Relaxed structures from a DFT study of the reaction O-H* + O-Ta(NMe2)4* → (O)2Ta(NMe2)3* + HNMe2 (later ligand exchange; following O-H* + Ta(NMe2)5 → O-Ta(NMe2)4* + HNMe2; the grafted Ta is bonded to one O of the surface) on hydroxylated hexagonal La2O3(0001), with 10.0 OH per nm²

They can include metastable forms and reference structures, such as a clean host or a free molecule. Learned potentials proposed many of the starting structures, and made any amorphous part.

A slab (C8H35La36N4O60Ta), relaxed in r2SCAN+rVV10 with the first 45 atoms held:
144
Lattice="11.7859 0 0 -5.893 10.2069 0 0 0 30" pbc="T T F"
O 1.963 1.134 6
O 5.891 1.134 6
O 9.82 1.134 6
O -0.001 4.536 6
O 3.927 4.536 6
O 7.856 4.536 6
O -1.966 7.938 6
O 1.963 7.938 6
O 5.891 7.938 6
La -0.001 2.267 6.603
La 3.928 2.267 6.603
La 7.856 2.267 6.603
La -1.965 5.67 6.603
La 1.963 5.67 6.603
La 5.892 5.67 6.603
La -3.93 9.072 6.603
La -0.001 9.072 6.603
La 3.928 9.072 6.603
O 3.926 0 8.106
O 7.855 0 8.106
O 11.784 0 8.106
O 1.962 3.402 8.106
O 5.891 3.402 8.106
O 9.82 3.402 8.106
O -0.002 6.805 8.106
O 3.926 6.805 8.106
O 7.855 6.805 8.106
La 1.96 1.131 9.585
La 5.888 1.131 9.585
La 9.817 1.131 9.585
La -0.005 4.533 9.585
La 3.924 4.533 9.585
La 7.853 4.533 9.585
La -1.969 7.936 9.585
La 1.96 7.936 9.585
La 5.888 7.936 9.585
O -0.004 2.265 10.241
O 3.924 2.265 10.241
O 7.853 2.265 10.241
O -1.968 5.668 10.241
O 1.96 5.668 10.241
O 5.889 5.668 10.241
O -3.933 9.07 10.241
O -0.004 9.07 10.241
O 3.924 9.07 10.241
O 5.876 1.048 12.01
O 1.896 1.16 12.041
O 9.89 1.178 12.038
O 5.879 7.937 11.961
O 3.97 4.569 12.105
O 7.775 4.567 12.083
O -1.898 7.881 12.117
O 1.938 7.91 12.131
O 0.001 4.557 12.268
La 3.901 2.219 12.678
La 7.858 2.216 12.684
La -2.066 5.633 12.737
La 5.888 5.784 12.725
La -3.955 9.067 12.735
La 0.004 9.08 12.671
La 3.989 9.117 12.748
La -0.006 2.241 12.809
La 2.04 5.645 12.754
O 5.853 2.755 14.22
O 6.081 9.879 14.218
O 2.445 3.191 14.321
O 9.225 3.261 14.318
O -4.039 7.097 14.258
O 3.662 0.12 14.405
O 8.13 0.262 14.392
O 4.01 7.351 14.357
H 5.849 3.642 14.67
O 0.05 8.7 15.048
O 1.732 5.831 15.137
O -1.655 5.887 15.108
O 5.796 5.182 15.192
O -0.113 2.317 15.38
La 1.9 1.233 15.67
La 8.043 4.745 15.745
La 5.922 7.804 15.749
La 5.875 0.801 15.773
La 9.582 1.421 15.895
La 3.654 4.567 15.886
La -1.983 7.996 15.927
La 2.119 8.006 15.914
La -0.006 4.594 16.108
O 4.064 2.204 16.686
O 7.333 2.589 16.692
O -4.022 9.276 16.764
O 4.487 9.5 16.816
O 3.896 6.646 17.241
O 7.802 6.557 17.268
O 0.016 6.874 17.271
O 1.774 10.085 17.292
O -1.948 3.642 17.363
O 1.848 3.757 17.462
H 3.959 2.122 17.643
H 7.584 2.447 17.61
H -3.871 9.24 17.724
H 4.035 9.364 17.656
O -1.204 9.705 17.773
H 3.901 6.655 18.202
H 7.698 6.785 18.194
H -0.019 7.019 18.22
H 1.385 10.15 18.174
H -2.146 3.767 18.295
H 1.956 3.618 18.405
H 2.153 1.501 18.542
H 0.682 0.491 18.592
H 5.975 2.23 18.766
H -2.174 6.922 18.826
H 4.858 3.561 19.09
C 1.543 0.855 19.175
H 1.081 8.265 19.291
C 5.336 2.668 19.53
Ta -1.466 9.909 19.56
N -3.562 9.962 19.708
C -2.064 6.859 19.908
H 1.13 1.495 19.972
N 4.344 1.714 19.985
H 6.504 8.77 20.024
H 2.395 9.184 20.03
H -1.37 6.028 20.114
C 1.351 8.86 20.164
H 5.979 3.03 20.347
H -3.04 6.561 20.331
N 0.469 10.006 20.318
N -1.56 8.091 20.464
C -4.422 9.184 20.578
H 3.016 3.199 20.705
C 3.557 2.302 21.049
H 1.327 8.202 21.047
H -3.879 8.362 21.036
H 7.82 1.102 21.144
C 6.862 0.621 21.4
H 2.828 1.59 21.434
H -4.849 9.8 21.387
H 6.149 1.398 21.667
H 4.192 2.627 21.888
C -1.319 7.955 21.883
H -0.655 7.105 22.096
H 7.051 0.02 22.304
H -0.851 8.857 22.285
H -2.249 7.779 22.447

A slab (C8H35La36N4O60Ta), relaxed in r2SCAN+rVV10 with the first 45 atoms held:
144
Lattice="11.7859 0 0 -5.893 10.2069 0 0 0 30" pbc="T T F"
O 1.963 1.134 6
O 5.891 1.134 6
O 9.82 1.134 6
O -0.001 4.536 6
O 3.927 4.536 6
O 7.856 4.536 6
O -1.966 7.938 6
O 1.963 7.938 6
O 5.891 7.938 6
La -0.001 2.267 6.603
La 3.928 2.267 6.603
La 7.856 2.267 6.603
La -1.965 5.67 6.603
La 1.963 5.67 6.603
La 5.892 5.67 6.603
La -3.93 9.072 6.603
La -0.001 9.072 6.603
La 3.928 9.072 6.603
O 3.926 0 8.106
O 7.855 0 8.106
O 11.784 0 8.106
O 1.962 3.402 8.106
O 5.891 3.402 8.106
O 9.82 3.402 8.106
O -0.002 6.805 8.106
O 3.926 6.805 8.106
O 7.855 6.805 8.106
La 1.96 1.131 9.585
La 5.888 1.131 9.585
La 9.817 1.131 9.585
La -0.005 4.533 9.585
La 3.924 4.533 9.585
La 7.853 4.533 9.585
La -1.969 7.936 9.585
La 1.96 7.936 9.585
La 5.888 7.936 9.585
O -0.004 2.265 10.241
O 3.924 2.265 10.241
O 7.853 2.265 10.241
O -1.968 5.668 10.241
O 1.96 5.668 10.241
O 5.889 5.668 10.241
O -3.933 9.07 10.241
O -0.004 9.07 10.241
O 3.924 9.07 10.241
O 5.874 1.052 12.011
O 1.895 1.16 12.04
O 9.89 1.18 12.04
O 5.881 7.935 11.96
O 3.971 4.571 12.107
O 7.773 4.564 12.08
O -1.894 7.877 12.115
O 1.941 7.915 12.133
O -0.003 4.555 12.264
La 3.898 2.223 12.679
La 7.855 2.215 12.689
La -2.07 5.631 12.739
La 5.89 5.783 12.73
La -3.949 9.061 12.727
La 0.002 9.084 12.674
La 3.992 9.118 12.748
La -0.006 2.243 12.804
La 2.037 5.645 12.752
O 5.844 2.761 14.229
O -5.68 9.883 14.214
O 2.422 3.197 14.314
O 9.205 3.258 14.333
O -4.03 7.087 14.255
O 3.671 0.121 14.379
O 8.128 0.264 14.399
O 4.024 7.358 14.355
H 5.851 3.647 14.678
O 1.74 5.844 15.125
O -1.643 5.875 15.104
O 0.052 8.709 15.051
O 5.801 5.186 15.208
O -0.121 2.312 15.393
La 1.881 1.196 15.629
La 5.862 0.806 15.778
La 8.049 4.746 15.768
La 5.93 7.795 15.755
La 9.568 1.43 15.913
La 3.65 4.568 15.888
La -1.979 7.982 15.924
La 2.126 8.017 15.909
La 0.013 4.59 16.102
O 4.014 2.195 16.675
O 7.308 2.599 16.725
O -4.02 9.258 16.741
O 4.491 9.504 16.801
O 3.918 6.663 17.229
O 7.869 6.553 17.294
O 0.022 6.875 17.256
O 1.768 10.093 17.296
O -1.933 3.643 17.364
O 1.883 3.902 17.531
H 3.877 2.143 17.629
H 7.534 2.421 17.643
H -3.853 9.3 17.704
H 4.065 9.351 17.652
O -1.22 9.701 17.754
H 3.908 6.642 18.19
H 7.781 6.867 18.197
H 0.037 6.954 18.213
H 1.378 10.162 18.178
H -2.164 3.773 18.287
H 0.621 0.585 18.433
H 1.909 3.839 18.488
H 2.061 1.63 18.597
H 5.824 2.289 18.788
H -1.97 6.737 18.906
C 1.436 0.897 19.108
H 4.668 3.574 19.166
H 0.98 8.296 19.229
Ta -1.557 9.907 19.524
C 5.177 2.682 19.571
H 6.369 8.754 19.554
N -3.677 9.958 19.552
H 0.952 1.422 19.947
N 4.215 1.688 20.004
C -1.925 6.783 19.994
C 1.221 8.841 20.144
H 2.287 9.115 20.086
C -4.586 9.045 20.221
H -1.111 6.114 20.321
N 0.384 10.019 20.286
H 5.816 3.034 20.395
H -2.861 6.348 20.387
H -4.071 8.143 20.543
N -1.71 8.128 20.463
H 2.848 3.113 20.767
H 1.108 8.147 20.994
C 3.41 2.219 21.083
H -5.055 9.504 21.108
H 7.745 1.018 21.231
C 6.749 0.584 21.415
H 2.695 1.477 21.438
H 6.062 1.394 21.654
H 4.034 2.529 21.937
C -1.675 8.195 21.907
H -1.467 9.217 22.247
H -0.891 7.547 22.326
H 0.954 10.165 22.319
H -2.631 7.887 22.357

A slab (C8H35La36N4O60Ta), relaxed in r2SCAN+rVV10 with the first 45 atoms held:
144
Lattice="11.7859 0 0 -5.893 10.2069 0 0 0 30" pbc="T T F"
O 1.963 1.134 6
O 5.891 1.134 6
O 9.82 1.134 6
O -0.001 4.536 6
O 3.927 4.536 6
O 7.856 4.536 6
O -1.966 7.938 6
O 1.963 7.938 6
O 5.891 7.938 6
La -0.001 2.267 6.603
La 3.928 2.267 6.603
La 7.856 2.267 6.603
La -1.965 5.67 6.603
La 1.963 5.67 6.603
La 5.892 5.67 6.603
La -3.93 9.072 6.603
La -0.001 9.072 6.603
La 3.928 9.072 6.603
O 3.926 0 8.106
O 7.855 0 8.106
O 11.784 0 8.106
O 1.962 3.402 8.106
O 5.891 3.402 8.106
O 9.82 3.402 8.106
O -0.002 6.805 8.106
O 3.926 6.805 8.106
O 7.855 6.805 8.106
La 1.96 1.131 9.585
La 5.888 1.131 9.585
La 9.817 1.131 9.585
La -0.005 4.533 9.585
La 3.924 4.533 9.585
La 7.853 4.533 9.585
La -1.969 7.936 9.585
La 1.96 7.936 9.585
La 5.888 7.936 9.585
O -0.004 2.265 10.241
O 3.924 2.265 10.241
O 7.853 2.265 10.241
O -1.968 5.668 10.241
O 1.96 5.668 10.241
O 5.889 5.668 10.241
O -3.933 9.07 10.241
O -0.004 9.07 10.241
O 3.924 9.07 10.241
O 5.871 1.045 12.022
O 9.874 1.181 12.033
O 5.887 7.932 11.954
O 1.9 1.178 12.074
O 3.961 4.563 12.09
O 7.768 4.572 12.081
O -1.916 7.874 12.102
O 1.945 7.901 12.133
O 0.036 4.57 12.302
La -0.008 9.058 12.647
La 3.919 2.23 12.706
La 7.843 2.231 12.673
La -2.06 5.626 12.747
La 5.874 5.778 12.747
La -3.959 9.063 12.729
La 4 9.112 12.733
La -0.032 2.246 12.785
La 2.088 5.662 12.811
O 5.87 2.778 14.233
O -4.061 7.069 14.243
O -5.706 9.892 14.206
O 9.217 3.258 14.292
O 4.035 7.34 14.276
O 3.692 0.096 14.422
O 8.078 0.281 14.416
O 2.696 3.129 14.53
H 5.817 3.666 14.685
O 0.084 8.616 14.981
O -1.644 5.87 15.1
O 1.842 5.748 15.228
O -0.084 2.393 15.292
O 5.77 5.168 15.269
La 1.879 1.202 15.647
La 5.952 0.723 15.664
La 5.914 7.766 15.742
La 8.046 4.724 15.752
La 9.625 1.449 15.855
La -1.994 8 15.931
La 2.156 7.98 15.883
La 3.692 4.49 16.188
La 0.012 4.629 16.157
O 7.375 2.487 16.627
O 4.387 9.457 16.64
O -4.097 9.279 16.79
O 3.918 6.735 17.18
O -1.977 3.651 17.32
O 7.93 6.574 17.265
O 0.018 6.945 17.303
O 3.544 2.009 17.431
O 1.76 9.976 17.352
H 3.999 9.351 17.515
O -1.192 9.809 17.453
H 0.082 1.708 17.624
H 7.527 2.358 17.569
O 1.719 3.717 17.613
H 4.018 1.203 17.738
H -3.892 9.228 17.73
H 6.095 4.485 18.017
H -0.508 9.365 17.965
H 3.951 6.714 18.139
H 7.906 6.659 18.221
H 5.569 2.808 18.31
H -2.087 3.655 18.275
H 0.077 6.946 18.263
H 1.499 10.066 18.272
H 0.075 0.138 18.471
C -0.017 1.227 18.603
C 5.622 3.801 18.749
H 10.727 1.411 18.936
N 4.304 4.262 19.125
Ta 2.556 3.011 19.181
H 0.222 4.852 19.355
H 5.191 6.167 19.405
N 0.937 1.766 19.525
H 6.318 3.76 19.604
H -3.352 10.139 19.755
C 4.476 5.481 19.893
H 3.523 5.992 20.041
H -1.622 9.861 20.002
N 3.616 1.639 20.333
C 3.396 0.208 20.373
C 0.583 4.984 20.375
N 1.836 4.293 20.564
H 0.682 6.067 20.569
H 5.707 1.447 20.676
C 0.585 1.355 20.868
H 4.902 5.284 20.891
H 0.495 0.259 20.956
C 4.806 1.924 21.104
H -0.193 4.608 21.062
H -0.39 1.775 21.162
H 4.996 2.994 21.172
H -2.688 10.068 21.402
H 1.333 1.688 21.585
C 2.304 4.444 21.922
H 4.709 1.535 22.13
H 3.23 3.892 22.079
H 2.484 5.499 22.184
H 1.562 4.06 22.639

A slab (C8H35La36N4O60Ta), relaxed in r2SCAN+rVV10 with the first 45 atoms held:
144
Lattice="11.7859 0 0 -5.893 10.2069 0 0 0 30" pbc="T T F"
O 1.963 1.134 6
O 5.892 1.134 6
O 9.82 1.134 6
O -0.001 4.536 6
O 3.927 4.536 6
O 7.856 4.536 6
O -1.966 7.938 6
O 1.963 7.938 6
O 5.892 7.938 6
La -0.001 2.267 6.603
La 3.928 2.267 6.603
La 7.856 2.267 6.603
La -1.965 5.67 6.603
La 1.963 5.67 6.603
La 5.892 5.67 6.603
La -3.93 9.072 6.603
La -0.001 9.072 6.603
La 3.928 9.072 6.603
O 3.926 0 8.106
O 7.855 0 8.106
O 11.784 0 8.106
O 1.962 3.402 8.106
O 5.891 3.402 8.106
O 9.82 3.402 8.106
O -0.002 6.805 8.106
O 3.926 6.805 8.106
O 7.855 6.805 8.106
La 1.96 1.131 9.585
La 5.888 1.131 9.585
La 9.817 1.131 9.585
La -0.005 4.533 9.585
La 3.924 4.533 9.585
La 7.853 4.533 9.585
La -1.969 7.936 9.585
La 1.96 7.936 9.585
La 5.888 7.936 9.585
O -0.004 2.265 10.241
O 3.924 2.265 10.241
O 7.853 2.265 10.241
O -1.968 5.668 10.241
O 1.96 5.668 10.241
O 5.889 5.668 10.241
O -3.933 9.07 10.241
O -0.004 9.07 10.241
O 3.924 9.07 10.241
O 5.876 1.047 12.009
O 1.895 1.161 12.043
O 9.891 1.176 12.035
O 5.879 7.937 11.961
O 3.968 4.568 12.102
O 7.776 4.569 12.085
O -1.9 7.883 12.117
O 1.937 7.908 12.131
O 0.004 4.558 12.266
La 3.901 2.219 12.679
La 7.86 2.216 12.681
La -2.061 5.634 12.734
La 5.887 5.784 12.723
La -3.957 9.069 12.739
La 0.004 9.079 12.67
La 3.987 9.118 12.749
La -0.009 2.241 12.811
La 2.042 5.646 12.758
O 5.859 2.753 14.213
O 6.073 9.88 14.219
O 2.462 3.19 14.331
O 9.241 3.26 14.304
O -4.044 7.096 14.26
O 3.66 0.122 14.414
O 8.133 0.26 14.385
O 4 7.355 14.361
H 5.842 3.641 14.661
O 0.051 8.699 15.047
O 1.729 5.827 15.147
O -1.658 5.892 15.106
O 5.785 5.18 15.183
O -0.106 2.321 15.377
La 1.907 1.244 15.687
La 8.039 4.746 15.722
La 5.919 7.809 15.75
La 5.88 0.803 15.771
La 9.589 1.418 15.885
La 3.653 4.567 15.899
La -1.977 8 15.933
La 2.119 8.005 15.916
La -0.014 4.596 16.117
O 4.082 2.21 16.7
O 7.34 2.594 16.667
O -4.016 9.279 16.773
O 4.496 9.506 16.825
O 3.893 6.647 17.25
O 7.767 6.552 17.255
O 0.003 6.874 17.279
O 1.786 10.094 17.281
O -1.958 3.638 17.36
O 1.832 3.713 17.454
H 7.605 2.481 17.585
H 3.997 2.112 17.657
H -3.883 9.2 17.73
H 4.031 9.376 17.658
O -1.182 9.711 17.773
H 3.9 6.667 18.211
H 7.631 6.682 18.196
H -0.061 7.055 18.22
H 1.409 10.158 18.169
H -2.136 3.755 18.297
H 1.939 3.565 18.396
H 2.217 1.42 18.543
H 0.737 0.44 18.719
H 6.087 2.157 18.77
H -2.317 7.047 18.807
H 4.996 3.516 19.069
C 1.629 0.823 19.242
H 1.158 8.217 19.261
C 5.459 2.624 19.526
Ta -1.386 9.891 19.573
N -3.465 9.953 19.803
H -1.469 6.005 19.947
C -2.109 6.898 19.865
H 2.487 9.165 19.936
H 1.263 1.516 20.016
N 4.453 1.696 20.001
C 1.455 8.825 20.116
H 6.111 2.988 20.334
H 6.62 8.794 20.3
N 0.563 9.958 20.301
H -3.063 6.649 20.363
N -1.458 8.05 20.44
H 3.16 3.213 20.715
C -4.279 9.248 20.772
H 1.482 8.175 21.005
H 7.929 1.053 21.099
C 3.688 2.31 21.065
H -3.711 8.464 21.266
C 6.977 0.571 21.375
H 2.951 1.616 21.468
H -4.661 9.928 21.552
H 6.269 1.347 21.659
C -1.107 7.8 21.821
H 4.338 2.635 21.894
H -0.484 6.899 21.917
H -0.556 8.644 22.24
H 1.293 10.174 22.273
H -1.998 7.636 22.449

A slab (C8H35La36N4O60Ta), relaxed in r2SCAN+rVV10 with the first 45 atoms held:
144
Lattice="11.7859 0 0 -5.893 10.2069 0 0 0 30" pbc="T T F"
O 1.963 1.134 6
O 5.892 1.134 6
O 9.82 1.134 6
O -0.001 4.536 6
O 3.927 4.536 6
O 7.856 4.536 6
O -1.966 7.938 6
O 1.963 7.938 6
O 5.892 7.938 6
La -0.001 2.267 6.603
La 3.928 2.267 6.603
La 7.856 2.267 6.603
La -1.965 5.67 6.603
La 1.963 5.67 6.603
La 5.892 5.67 6.603
La -3.93 9.072 6.603
La -0.001 9.072 6.603
La 3.928 9.072 6.603
O 3.927 0 8.106
O 7.855 0 8.106
O 11.784 0 8.106
O 1.962 3.403 8.106
O 5.891 3.402 8.106
O 9.82 3.403 8.106
O -0.002 6.805 8.106
O 3.927 6.805 8.106
O 7.855 6.805 8.106
La 1.96 1.131 9.585
La 5.888 1.131 9.585
La 9.817 1.131 9.585
La -0.005 4.533 9.585
La 3.924 4.533 9.585
La 7.853 4.533 9.585
La -1.969 7.936 9.585
La 1.96 7.936 9.585
La 5.888 7.936 9.585
O -0.004 2.265 10.241
O 3.924 2.265 10.241
O 7.853 2.265 10.241
O -1.968 5.668 10.241
O 1.96 5.668 10.241
O 5.889 5.668 10.241
O -3.933 9.07 10.241
O -0.004 9.07 10.241
O 3.924 9.07 10.241
O 5.894 1.037 12.014
O 9.885 1.162 12.047
O 5.888 7.935 11.967
O 1.889 1.17 12.05
O 3.992 4.575 12.078
O 7.803 4.58 12.094
O -1.942 7.898 12.12
O 1.919 7.889 12.127
O -0.013 4.57 12.25
La 3.92 2.224 12.672
La 7.865 2.224 12.668
La 2.048 5.629 12.744
La 5.892 5.779 12.73
La -0.009 9.061 12.658
La -0.006 2.255 12.793
La -2.056 5.648 12.77
La -3.986 9.097 12.759
La 3.969 9.088 12.755
O 5.902 2.793 14.153
O 5.84 9.867 14.239
O 9.262 3.23 14.306
O 2.558 3.26 14.308
O 4.023 7.197 14.336
O -4.054 7.258 14.327
O 3.654 0.226 14.437
O 8.134 0.171 14.431
H 5.886 3.646 14.654
O -0.03 8.665 15.006
O 1.67 5.849 15.114
O 5.896 5.189 15.217
O -1.741 5.858 15.176
O 0.033 2.383 15.313
La 5.895 0.786 15.707
La 9.786 1.369 15.738
La 5.898 7.839 15.738
La 2.077 1.423 15.793
La 8.07 4.627 15.847
La 3.704 4.705 15.815
La 2.018 7.986 15.916
La -2.039 8.014 16.009
La -0.011 4.65 16.195
O 4.296 2.416 16.615
O 7.562 2.315 16.652
O -4.194 9.427 16.816
O 4.111 9.445 16.901
O 7.787 6.607 17.232
O 0.047 6.888 17.248
O 3.87 6.662 17.295
O -1.845 3.56 17.357
O 1.895 3.605 17.367
H 7.223 2.204 17.56
H 4.373 2.315 17.57
O -1.212 9.846 17.62
O 1.28 9.747 17.656
H 4.147 8.996 17.751
H -4.06 9.323 17.763
H 2.151 10.049 17.938
H -0.035 7.27 18.146
H 9.568 3.337 18.213
H 3.828 6.555 18.249
H 7.771 6.65 18.191
H 2.114 3.509 18.297
H 2.871 1.019 18.696
H -2.587 8.172 18.988
H 5.573 3.82 19.064
H -2.037 6.483 19.184
H 2.649 8.298 19.184
Ta -0.237 9.943 19.237
N 6.24 1.822 19.333
H 7.816 3.237 19.263
H 4.292 2.644 19.422
H 8.331 1.541 19.478
C 5.327 2.905 19.638
C -2.021 7.493 19.628
C 7.56 2.27 19.737
C 2.76 0.812 19.762
N -0.663 7.97 19.801
H 1.896 0.131 19.887
H 3.585 9.598 19.972
C 2.723 8.911 20.087
H 0.05 6.028 20.221
N 3.965 0.231 20.283
H 2.476 1.752 20.269
N 1.492 9.605 20.331
H -2.554 7.434 20.591
H 5.36 3.189 20.705
C 0.03 7.038 20.664
H 7.626 2.451 20.822
H 1.052 7.355 20.838
H 2.991 8.234 20.915
H -0.471 6.939 21.641
C -2.074 10.139 21.691
C 1.427 10.078 21.696
H 6.476 0.555 21.835
H -3.041 9.652 21.892
H 8.227 0.428 21.978
H -1.29 9.458 22.029
H 3.858 0.834 22.322
H 1.313 9.255 22.423

A slab (C8H35La36N4O60Ta), relaxed in r2SCAN+rVV10 with the first 45 atoms held:
144
Lattice="11.7859 0 0 -5.893 10.2069 0 0 0 30" pbc="T T F"
O 1.963 1.134 6
O 5.892 1.134 6
O 9.82 1.134 6
O -0.001 4.536 6
O 3.927 4.536 6
O 7.856 4.536 6
O -1.966 7.938 6
O 1.963 7.938 6
O 5.892 7.938 6
La -0.001 2.267 6.603
La 3.928 2.267 6.603
La 7.856 2.267 6.603
La -1.965 5.67 6.603
La 1.963 5.67 6.603
La 5.892 5.67 6.603
La -3.93 9.072 6.603
La -0.001 9.072 6.603
La 3.928 9.072 6.603
O 3.927 0 8.106
O 7.855 0 8.106
O 11.784 0 8.106
O 1.962 3.403 8.106
O 5.891 3.402 8.106
O 9.82 3.403 8.106
O -0.002 6.805 8.106
O 3.927 6.805 8.106
O 7.855 6.805 8.106
La 1.96 1.131 9.585
La 5.888 1.131 9.585
La 9.817 1.131 9.585
La -0.005 4.533 9.585
La 3.924 4.533 9.585
La 7.853 4.533 9.585
La -1.969 7.936 9.585
La 1.96 7.936 9.585
La 5.888 7.936 9.585
O -0.004 2.265 10.241
O 3.924 2.265 10.241
O 7.853 2.265 10.241
O -1.968 5.668 10.241
O 1.96 5.668 10.241
O 5.889 5.668 10.241
O -3.933 9.07 10.241
O -0.004 9.07 10.241
O 3.924 9.07 10.241
O 5.882 1.048 12.008
O 1.891 1.163 12.043
O 5.874 7.946 11.96
O 9.896 1.176 12.053
O 7.768 4.539 12.067
O 3.98 4.564 12.104
O -1.89 7.885 12.126
O 1.945 7.912 12.146
O -0.014 4.561 12.246
La 3.904 2.221 12.674
La 7.857 2.208 12.709
La -2.095 5.634 12.742
La 2.034 5.626 12.741
La 5.903 5.785 12.73
La -3.95 9.063 12.731
La 0.007 9.086 12.674
La 3.979 9.111 12.748
La 0.003 2.269 12.791
O -4.043 7.073 14.184
O 5.836 2.687 14.256
O 2.412 3.234 14.261
O 4.049 7.313 14.349
O -5.625 9.796 14.334
O 3.612 0.113 14.419
O 8.23 0.189 14.431
O 9.142 3.268 14.381
H 5.872 3.568 14.707
O -1.647 5.878 15.081
O 1.707 5.863 15.109
O 0.042 8.764 15.052
O 5.832 5.163 15.217
O -0.14 2.317 15.322
La 1.907 1.293 15.654
La 5.911 7.799 15.722
La 3.653 4.604 15.848
La 8.052 4.756 15.842
La 5.78 0.814 15.906
La 9.574 1.419 15.939
La -2.003 8.001 15.866
La 2.091 8.021 15.876
La -0.008 4.603 16.103
O 4.068 2.314 16.65
O 7.342 2.554 16.744
O 4.648 9.567 16.951
O -3.878 6.808 17.086
O 3.88 6.697 17.202
O -0.008 6.906 17.222
O 1.751 10.009 17.348
O -1.926 3.658 17.388
O 1.816 3.688 17.361
O -4.281 9.762 17.396
H 3.831 2.148 17.6
O -1.762 9.718 17.62
H -5.222 9.791 17.645
H 7.446 2.431 17.694
H 4.137 9.313 17.727
H -3.79 7.248 17.969
H 2.123 3.37 18.214
H 3.95 6.688 18.161
H -0.049 7.012 18.177
H -2.04 3.719 18.34
H 1.585 9.979 18.294
H 0.545 1.732 18.364
H 5.648 1.083 18.767
H 0.007 8.82 18.956
H 5.487 2.824 19.115
Ta -2.907 9.873 19.117
H 6.327 6.775 19.187
H 11.054 0.892 19.268
H 6.028 8.529 19.263
C 0.262 1.371 19.355
N 3.716 1.678 19.364
C 5.163 1.814 19.417
N -3.756 7.968 19.62
C 6.6 7.711 19.704
H -3.321 5.903 19.756
N 1.238 0.47 19.911
H 0.11 2.268 19.981
H 3.513 3.692 19.984
C -0.115 8.814 20.039
H -1.989 6.985 20.195
H 2.087 2.669 20.269
C 3.173 2.68 20.265
C -3.068 6.858 20.251
H 5.545 1.633 20.434
H 0.048 7.784 20.409
N -1.415 9.322 20.384
H 0.689 9.423 20.492
H 6.27 7.597 20.748
C 0.878 0.163 21.278
H 3.508 2.528 21.305
H -3.348 6.743 21.311
H 5.706 10.098 21.358
H -4.44 9.524 21.659
C -1.586 9.371 21.819
H 1.039 1.019 21.956
H -2.486 9.921 22.097
H -1.65 8.367 22.271
H -0.737 9.884 22.295

A slab (C8H35La36N4O60Ta), relaxed in r2SCAN+rVV10 with the first 45 atoms held:
144
Lattice="11.7859 0 0 -5.893 10.2069 0 0 0 30" pbc="T T F"
O 1.963 1.134 6
O 5.891 1.134 6
O 9.82 1.134 6
O -0.001 4.536 6
O 3.927 4.536 6
O 7.856 4.536 6
O -1.966 7.938 6
O 1.963 7.938 6
O 5.891 7.938 6
La -0.001 2.267 6.603
La 3.928 2.267 6.603
La 7.856 2.267 6.603
La -1.965 5.67 6.603
La 1.963 5.67 6.603
La 5.892 5.67 6.603
La -3.93 9.072 6.603
La -0.001 9.072 6.603
La 3.928 9.072 6.603
O 3.926 0 8.106
O 7.855 0 8.106
O 11.784 0 8.106
O 1.962 3.402 8.106
O 5.891 3.402 8.106
O 9.82 3.402 8.106
O -0.002 6.805 8.106
O 3.926 6.805 8.106
O 7.855 6.805 8.106
La 1.96 1.131 9.585
La 5.888 1.131 9.585
La 9.817 1.131 9.585
La -0.005 4.533 9.585
La 3.924 4.533 9.585
La 7.853 4.533 9.585
La -1.969 7.936 9.585
La 1.96 7.936 9.585
La 5.888 7.936 9.585
O -0.004 2.265 10.241
O 3.924 2.265 10.241
O 7.853 2.265 10.241
O -1.968 5.668 10.241
O 1.96 5.668 10.241
O 5.889 5.668 10.241
O -3.933 9.07 10.241
O -0.004 9.07 10.241
O 3.924 9.07 10.241
O 5.875 1.051 12.011
O 1.895 1.159 12.039
O 9.89 1.18 12.04
O 5.88 7.936 11.961
O 3.971 4.571 12.108
O 7.773 4.565 12.08
O -1.894 7.876 12.115
O 1.941 7.914 12.134
O -0.003 4.555 12.263
La 3.898 2.221 12.678
La 7.855 2.216 12.689
La -2.07 5.631 12.739
La 5.89 5.783 12.73
La -3.949 9.06 12.727
La 0.003 9.083 12.675
La 3.991 9.118 12.748
La -0.004 2.242 12.804
La 2.036 5.643 12.751
O 5.843 2.758 14.228
O -5.678 9.885 14.216
O 2.42 3.197 14.31
O 9.202 3.258 14.335
O -4.03 7.089 14.257
O 3.67 0.12 14.38
O 8.129 0.262 14.399
O 4.025 7.359 14.357
H 5.853 3.643 14.679
O 1.739 5.844 15.125
O -1.644 5.875 15.103
O 0.051 8.707 15.052
O 5.803 5.187 15.208
O -0.123 2.313 15.395
La 1.88 1.197 15.63
La 5.862 0.804 15.779
La 8.049 4.748 15.769
La 5.93 7.795 15.755
La 9.566 1.431 15.913
La 3.65 4.568 15.882
La -1.981 7.982 15.925
La 2.127 8.018 15.908
La 0.011 4.592 16.103
O 4.017 2.196 16.673
O 7.308 2.598 16.723
O -4.023 9.261 16.744
O 4.486 9.502 16.8
O 3.915 6.661 17.229
O 7.87 6.555 17.295
O 0.012 6.872 17.261
O 1.764 10.09 17.298
O -1.935 3.644 17.366
O 1.885 3.895 17.521
H 3.884 2.142 17.627
H 7.537 2.424 17.641
H -3.855 9.305 17.707
H 4.063 9.349 17.652
O -1.227 9.701 17.758
H 3.901 6.635 18.19
H 0.026 6.948 18.217
H 7.779 6.875 18.195
H 1.375 10.158 18.181
H -2.161 3.781 18.29
H 0.621 0.599 18.43
H 1.934 3.797 18.474
H 2.07 1.634 18.586
H 5.833 2.276 18.784
H -1.98 6.731 18.92
C 1.438 0.91 19.103
H 4.689 3.572 19.158
H 0.968 8.288 19.226
Ta -1.563 9.909 19.527
C 5.191 2.678 19.567
H 6.362 8.769 19.557
N -3.683 9.971 19.557
H 0.958 1.447 19.937
N 4.221 1.692 20.003
C -1.959 6.787 20.009
C 1.209 8.828 20.144
H 2.276 9.098 20.089
C -4.599 9.067 20.229
N 0.378 10.01 20.289
H 5.834 3.028 20.388
H -1.163 6.11 20.362
H -2.91 6.37 20.384
N -1.731 8.133 20.469
H -4.089 8.169 20.565
H 2.863 3.129 20.762
H 1.091 8.132 20.99
C 3.42 2.232 21.08
H -5.075 9.537 21.105
H 7.744 1.002 21.234
C 6.746 0.572 21.418
H 2.699 1.495 21.435
H 6.064 1.385 21.656
H 4.045 2.539 21.934
C -1.704 8.212 21.913
H -1.494 9.235 22.246
H -0.926 7.564 22.341
H 0.948 10.153 22.321
H -2.664 7.912 22.36
